| compound | space group | system | functional | m<sub>e</sub>* [m_e] |
|---|---|---|---|---|
| F<sub>3</sub>NS | Pnma, orthorhombic | at 4 GPa | rev-vdW-DF2 | 0.78 |